Computed values

Q: What does HSE06 give for moganite (SiO₂) (-3% [100] uniaxial strain)?
A: The computed bandgap energy is 7.9 eV.
Experimentally, unstrained SiO2 (amorphous, fused silica) has a band gap of 9.0 eV (298 K).

Task: estimate the HSE06 result for ZrWS₃Se [Pm, No. 6] (+1.5% [001] uniaxial strain).
Answer: computed bandgap energy 0.0 eV

Task: estimate the HSE06 result for TiWMn₄ [F-43m, No. 216].
Answer: computed bandgap energy 0.0 eV

Task: estimate the r2SCAN-L result for LaRhSi2 [Cmcm] (+2% uniaxial strain along [010]).
Answer: computed bandgap energy 0.0 eV
In experiments on unstrained LaRhSi2 (oC16 (CeNiSi2 type), Cmcm), the band gap is 0 eV (a metal, no gap).

Q: What does HSE06 give for Ca₂ScBiSn₂O₉ [Cmmm, No. 65]?
A: The computed bandgap energy is 3.4 eV.

Q: What does HSE06 give for Fe₃Pt₂PdNi₆ [Pmm2, No. 25] (at 10 GPa)?
A: The computed bandgap energy is 0.0 eV.

Task: estimate the HSE06 result for Sn [Cmcm].
Answer: computed bandgap energy 0.4 eV
Measurements on Sn (α) find a band gap of 0.0 eV (300 K, direct).

Task: estimate the HSE06 result for SrLaVO₄ [Cmmm, No. 65] (remark: doubtful: the cells may be in different spin or electronic states, so their differences needn't come from the stated change).
Answer: computed bandgap energy 1.9 eV

Task: estimate the mBJ result for CuAu-ordered In₀.₅Ga₀.₅P (biaxial ε∥ = -1.2%, (001) plane).
Answer: computed bandgap energy 2.0 eV
In experiments on unstrained In0.5Ga0.5P (phase not stated), the band gap is 1.8 eV.

Q: What does PBEsol give for Zn₃SeTe₂ [C222, No. 21] (biaxial ε∥ = +0.75%, (001) plane)?
A: The computed bandgap energy is 0.2 eV.

Task: estimate the PBEsol result for Sr2PtNiO6 [R-3] (remark: doubtful: the gap is so narrow that the bands may be crossed or inverted).
Answer: computed bandgap energy 0.0 eV

Q: What does HSE06 give for Pt6InSb [P4/mmm]?
A: The computed bandgap energy is 0.0 eV.